First-principles data

LaCu2GaGe (P4/nmm), (100) surface, 8.4 Å film; mBEEF; density of states within about 0.2 eV of the Fermi energy 0.729 states/eV per atom
TaNi2Te3 (P21/m); r²SCAN+D3(BJ); E_f -0.38 eV per atom
Cu1 S2 Se1 Y4 (P2/m); r²SCAN+SOC; density of states within about 0.4 eV of the Fermi energy 0.502 states/eV per atom
Cu6 In1 Sn1 (P-6m2), (11-20) face, 13.6-Å-thick slab; BEEF-vdW; WF 4.52 eV
Pd7Cu (Fm-3m), Co substituting for Cu, 1 in 4; r²SCAN (remark: doubtful); density of states within about 0.4 eV of the Fermi energy 1.101 states/eV per atom; total spin magnetic moment of the cell 12.96 μ_B
NaCl-type TmS, (001) face, 5.5-Å-thick slab; PBEsol+SOC; maximum site-projected spin moment 1.009 μ_B; magnitude of the largest atomic orbital magnetic moment 2.038 μ_B
Au1 In2 Pd1 (P-3m1), (10-10) face, 14.5-Å-thick slab; MACE-MPA-0 (machine-learned potential); surface energy 0.58 J m-2
Hf1 Mo4 Ta5 (P4/mmm); MS-B86bl; density of states within about 0.2 eV of the Fermi energy 0.906 states/eV per atom